Calculated properties

We ran r2SCAN on a Si vacancy near the interface of pseudomorphic Si₀.₇₅Ge₀.₂₅ on Si(001) (2.1 Å deep in Si₀.₇₅Ge₀.₂₅, measured from interface 1, 4-fold coordinated by Si) (remark: one site in one model; the same calculation in HSE06 missed its lab check) and found that its energy of the -1/-2 transition level relative to the valence-band edge of Si₀.₇₅Ge₀.₂₅ is 0.40 eV.

We ran r2SCAN on a Si vacancy with added H near the interface of HfO2/SiO2 on Si0.75Ge0.25(001) strained to Si (depth 3.1 Å in Si₀.₇₅Ge₀.₂₅ from interface 1, upper Si₀.₇₅Ge₀.₂₅(001)/SiO₂ interface) (remark: one site in one model; one charge is only metastable; the same calculation in HSE06 missed its lab check) and found that its energy of the +1/0 transition level relative to the valence-band edge of Si₀.₇₅Ge₀.₂₅ is -0.28 eV and its energy of the -1/-2 transition level relative to the valence-band edge of Si₀.₇₅Ge₀.₂₅ is 0.73 eV.

When interstitial H near the interface of SiO2 on Si0.75Ge0.25(001) strained to Si (2.0 Å into the amorphous SiO2 from interface 2, bonded to 1 O at charge +1, bonded to 1 H at charge -1) is calculated with HSE06 (remark: one site in one model; the defect moves or rebonds away from this site; its depth differs with its charge; this method missed its lab check), the energy of the +1/-1 transition level relative to the valence-band edge of Si₀.₇₅Ge₀.₂₅ is 0.61 eV, the Ec − E(+1/-1), Si₀.₇₅Ge₀.₂₅ is 0.30 eV, the +1/-1 CTL referenced to the VBM of amorphous SiO₂ is 4.88 eV and the (+1/-1) charge transition level below the CBM of amorphous SiO₂ is 2.59 eV.